LiYCu2As2 [P-3m1], spin-paired calculation by r²SCAN → density 6.30 g cm⁻³, cohesive energy per atom 4.02 eV per atom, DOS at EF 0.05 per eV per atom